Calculated properties

α-Al2O3 in R-3c, phosphorus-on-aluminum substitution (P_Al), in the q = +2 charge state; r2SCAN meta-GGA; nearest-neighbor P–O distance (3 O atoms): 1.68 Å; spring constant along the P–O axis for each of the 3 nearest O atoms: 8.2 eV/Å²; d(P–O) for the 4th–6th nearest O atoms: 1.81 Å; k_stretch(P–O) for the 4th–6th nearest O: 0.3 eV/Å²